DFT results

a free-standing (-111) film of 6 cation layers cut from monoclinic (P21/c) HfO2, 2×1 cell, bare, doped with 2 La for Hf and 1 O vacancy per 87 Å² cell, dopants in the middle layers by PBEsol on r²SCAN+rVV10 geometries (remark: not checked against measurements) → energy of solution of lanthanum from hexagonal La2O3, forming monoclinic HfO2 1.098 eV per La, absolute difference in vacuum-level step between the doped and undoped films 0.36 eV